We ran r2SCAN on Sc substituting for Cu in Cu3AsS4 in P-43m (1 in 12) and found that its cell parameter a is 5.322 Å, its doped-site bond distance d_avg, averaged over the 4 nearest neighbours is 2.446 Å and its lattice volume change on a per-atom basis is 3.736 %. We ran r2SCAN on As_Al in 211 MAX phase Ta2AlC (1 in every 8 substituted) and found that its cell parameter a is 3.094 Å, its c lattice constant is 13.74 Å, its doped-site bond distance d_avg, averaged over the 12 nearest neighbours is 2.943 Å and its lattice volume change on a per-atom basis is -0.304 %. We ran r2SCAN on S_P in ZnSnPSb in Cc, #9 (1 in every 8 substituted) and found that its cell parameter a is 8.470 Å, its b-axis lattice constant is 8.503 Å, its c lattice constant is 7.351 Å, its doped-site bond distance d_avg, averaged over the 4 nearest neighbours is 2.550 Å and its lattice volume change on a per-atom basis is 0.915 %. When Mn2IrSi in F-43m, #216 is calculated with PBEsol, the cell parameter a is 5.762 Å. When Ir8Rh4Co4Al15Ga in R3m, #160 is calculated with r2SCAN, the cell parameter a is 8.359 Å and the c lattice constant is 20.51 Å. We ran r2SCAN on Sb substituting for Te in NiIn2Te4 in I-4 (1 in 20) and found that its cell parameter a is 6.035 Å, its c lattice constant is 12.27 Å and its lattice volume change on a per-atom basis is -0.581 %. We ran PBEsol on Al_Si in Cr5BSi3 in P63/mcm, #193 (1 in every 12 substituted) and found that its cell parameter a is 6.971 Å, its c lattice constant is 4.629 Å, its doped-site bond distance d_avg, averaged over the 13 nearest neighbours is 2.600 Å and its lattice volume change on a per-atom basis is 0.752 %. We ran r2SCAN on Cu_Au in LaYAuZn in F-43m, #216 (1 in every 8 substituted) and found that its cell parameter a is 7.348 Å, its doped-site bond distance d_avg, averaged over the 8 nearest neighbours is 3.148 Å and its lattice volume change on a per-atom basis is -0.631 %. When Rh_Al (next to 1 N) in Al6C3N2 in R-3m, #166 (1 in every 24 substituted) is calculated with r2SCAN, the cell parameter a is 3.265 Å, the c lattice constant is 40.17 Å, the mean separation between the doped site and its nearest neighbour (NN) is 2.041 Å and the lattice volume change on a per-atom basis is 0.310 %. We ran PBEsol on Ba2NiO4 in Fmmm and found that its cell parameter a is 5.548 Å, its b-axis lattice constant is 5.554 Å, its c lattice constant is 12.83 Å, its mass density is 6.677 g/cm^3, its average distance from each atom to its closest neighbor is 2.133 Å and its average distance from Ba to its 9 nearest neighbors is 2.723 Å. We ran r2SCAN on NbRh in Pmma, #51 and found that its cell parameter a is 13.69 Å, its b-axis lattice constant is 2.843 Å, its c lattice constant is 4.822 Å, its mass density is 10.39 g/cm^3, its average distance from each atom to its closest neighbor is 2.756 Å and its minimum nearest-neighbour distance is 2.752 Å. When GaN (P63mc) is measured, the density is 6.15 g/cm³ (298 K). We ran r2SCAN on rock-salt GaN in Fm-3m and found that its cell parameter a is 4.225 Å, its mass density is 7.376 g/cm^3, its average distance from each atom to its closest neighbor is 2.112 Å and its minimum nearest-neighbour distance is 2.112 Å. We ran r2SCAN on Rb2LiTiCl6 in P-3m1, #164 and found that its cell parameter a is 7.075 Å and its c lattice constant is 5.983 Å. When Zr_Hf in ScHfPd4Ga2 in P-6m2, #187 (1 in every 4 substituted) is calculated with r2SCAN, the cell parameter a is 4.273 Å, the c lattice constant is 8.561 Å, the doped-site bond distance d_avg, averaged over the 8 nearest neighbours is 2.843 Å and the lattice volume change on a per-atom basis is 0.185 %. When Re_Cr in cubic Laves phase NbCr2 (1 in every 16 substituted) is calculated with r2SCAN, the cell parameter a is 6.941 Å, the doped-site bond distance d_avg, averaged over the 6 nearest neighbours is 2.514 Å and the lattice volume change on a per-atom basis is 1.216 %. We ran r2SCAN on Rb_Cs (next to 2 Br, 3 Cl and 1 H) in Cs4HCl2Br in P2/m, #10 (1 in every 16 substituted) and found that its cell parameter a is 8.547 Å, its b-axis lattice constant is 4.921 Å, its c lattice constant is 8.559 Å, its doped-site bond distance d_avg, averaged over the 6 nearest neighbours is 3.386 Å and its lattice volume change on a per-atom basis is -1.114 %.